Crystal & System & Theory & Remark & Result \\
\hline
TiN(111), with a full layer of O in the places of the next N, after adsorbing 3.2 Cl per nm² & removal of one surface atom as TiCl(g), 0.93 nm² supercell & rev-vdW-DF2//r2SCAN+rVV10 & not checked against measurements; a rebuilt layer, which a real surface needn't reach; an upper bound & energy of removal at the most favourable site found, using surface ligands where any are needed 8.16 eV \\
amorphous InGaZnO4 of low density (5.24 g/cm³) & O atom (bonded to 1 Ga and 3 Zn; 2.94 Å from the defect) at an O vacancy holding one H (charge +1; as H on metal; the missing O was bonded to 1 In, 1 Ga and 1 Zn; nearest metals Zn at 1.8 Å, In at 2.0 Å, Ga at 2.8 Å, Zn at 3.0 Å and Zn at 3.3 Å) & LAK on r2SCAN geometries & such values missed their lab check; a learned potential made the glass; the structure isn't a minimum in HSE06 & NQCC C_Q for ¹⁷O 2.89 MHz \\
Be-doped rock-salt MgO (2 Be replacing Mg in 16 formula units) & one quasi-random cell, (111) film clamped to the lattice of TiN, space group P1, pseudocubic axes a ≤ b ≤ c, single domain at 0 K and fixed strain & LDA & the same calculation in r2SCAN+rVV10 missed its lab check; r2SCAN+rVV10 misses the rise in permittivity seen in real (Be,Mg)O films & smallest principal component of the static permittivity tensor 9.40; intermediate principal component of the diagonalized static dielectric tensor 10.1; ε$_{static}$ (largest eigenvalue) 10.5 \\
Sc-doped layered hexagonal AlN (8.33% of cation sites, layers held flat) & Al$_{44}$Sc$_4$N$_{48}$ SQS supercell, one configuration, coherent with wurtzite (0001) at +2% biaxial strain & r²SCAN & not checked against measurements & a 3.208 angstrom; c-axis lattice constant 4.331 angstrom \\